crystal; case; method; remark; E − E_wz [meV per formula unit]
B1-phase Al₀.₈₃Sc₀.₁₇N with In occupying 16.7% of cation sites; unstressed, disorder represented by a single Al₃₂Sc₈In₈N₄₈ quasirandom cell; GGA-PBEsol; the same calculation in r2SCAN+rVV10 missed its lab check; 240.3
Ca+Hf co-substituted AlN in the zinc blende structure (cation site fractions: Ca 12.5%, Hf 12.5%); unstressed, disorder represented by a single Al₃₆Ca₆Hf₆N₄₈ quasirandom cell; r²SCAN; not checked against measurements; 74.5
layered hexagonal (held flat) AlN with B on 8.33% of the cation sites, with the dopants filling whole columns along c; stress-free, Al44B4N48 cell; LDA; not checked against measurements; 286.2
rock salt Al0.75Sc0.25N with Zn on 18.8% of the cation sites and compensating vacancies on 6.25% of the N sites; stress-free, one quasi-random Al27Sc12Zn9N45 cell; r²SCAN+rVV10; this method missed its lab check; 83.2
zinc blende Zn0.67Mg0.33O with uncompensated vacancies on 6.25% of the O sites; unstressed, disorder represented by a single Zn₃₂Mg₁₆O₄₅ quasirandom cell; r²SCAN+rVV10; not checked against measurements; 28.7
rock salt AlN with Sc on 33.3% of the cation sites; stress-free, one quasi-random Al32Sc16N48 cell; GGA-PBEsol; the same calculation in r2SCAN+rVV10 missed its lab check; -19.9
rock salt GaN with Ca on 16.7% of the cation sites and Zr on 16.7% of the cation sites; stress-free, one quasi-random Ga32Ca8Zr8N48 cell; GGA-PBEsol; the same calculation in r2SCAN+rVV10 missed its lab check; 342.4
Ga₀.₇₅Sc₀.₂₅N, layered hexagonal, buckling suppressed by constraint, Gd dopant on 12.5% of cation sites; unstressed, disorder represented by a single Ga₃₀Sc₁₂Gd₆N₄₈ quasirandom cell; r²SCAN+rVV10; not checked against measurements; 200.5
Mg+Ti co-substituted GaN in the zinc blende structure (cation site fractions: Mg 16.7%, Ti 16.7%); unstressed, disorder represented by a single Ga₃₂Mg₈Ti₈N₄₈ quasirandom cell; LDA; not checked against measurements; 11.9
AlN in the flat-layer P6_3/mmc-type hexagonal structure (planarity imposed), with Mg on 4.17% and Zr on 4.17% of cation sites; unstressed, disorder represented by a single Al₄₄Mg₂Zr₂N₄₈ quasirandom cell; GGA-PBEsol; not checked against measurements; 148.9
layered hexagonal (held flat) Al0.75Sc0.25N with Gd on 8.33% of the cation sites; stress-free, one quasi-random Al32Sc12Gd4N48 cell; GGA-PBEsol; not checked against measurements; 100.4
Al₀.₇₅Sc₀.₂₅N in the flat-layer P6_3/mmc-type hexagonal structure (planarity imposed), with Zn on 8.33% and Si on 8.33% of cation sites; unstressed, disorder represented by a single Al₂₈Sc₁₂Si₄Zn₄N₄₈ quasirandom cell; HSE06 on r²SCAN+rVV10 geometries; not checked against measurements; 151.5